Simulation summary

| Crystal | Symmetry | Functional | Result |
|---|---|---|---|
| Ta2La3LiO8F4 | I4_1/a, no. 88 | r²SCAN | bulk modulus 103 GPa |
| W-Al compound WAl3 | C2, no. 5 | r²SCAN | net moment 0.00 μB/atom |
| strontium lutetium oxide | Pnma, no. 62 | r²SCAN | energy of formation -3.63 eV/atom |
| NaCu2SbSe4 | I-42m | HSE | volume 25.6 Å³/atom |
| Zn3Cu2SiS6 | Cm, no. 8 | HSE | energy of formation -0.77 eV/atom |
| Ni3SnBi2 | P63/mmc | r²SCAN | energy of formation -0.01 eV/atom |
| TcTe7S4O27Cl | P1, no. 1 | HSE | calculated band gap 3.12 eV |
| Ti3GeO8 | C2/m, no. 12 | HSE | net moment 0.00 μB/atom |